CuAuInAlTe4 in I-4 / PET-OMAD-S (machine-learned potential) / average volume per atom 29.7 Å^3/atom
tetragonal C$_{2}$GeMn$_{6}$Si in I-42m, no. 121 / r2SCAN+rVV10 / average volume per atom 11.4 Å^3/atom
monoclinic Al$_{2}$Co$_{3}$Cu$_{3}$Ni$_{2}$ in Pm, no. 6 / MACE-MPA-0 (machine-learned potential) / average volume per atom 11.9 Å^3/atom
orthorhombic AsPSnZn in I2$_{1}$2$_{1}$2$_{1}$, no. 24 / r²SCAN / average volume per atom 23.9 Å^3/atom